First-principles data

Cl₈Ga₃Tl [C2/m, No. 12] | r2SCAN+SOC | valence spin splitting: 0.00 meV | valence spin splitting coefficient α: 0.00 eV Å | conduction spin splitting: 0.00 meV | conduction spin splitting coefficient α: 0.00 eV Å
Cl₆KPbRb₂ [P2₁/c, No. 14] | r2SCAN+rVV10 | mean Bader charge (Rb): 0.87 e | mean Bader charge (K): 0.85 e | mean Bader charge (Pb): 1.50 e | mean Bader charge (Cl): -0.68 e
AuMoTi₃ [Cmcm, No. 63] | r2SCAN | colour CIELAB (L*): 83 | colour CIELAB (a*): -1 | colour CIELAB (b*): 2 | colour CIELAB (C*): 2
Sr2Cu2S3 [C2/m] | r2SCAN | nearest neighbours (Cu–S): 2.28 Å | nearest neighbours (Sr–S): 2.92 Å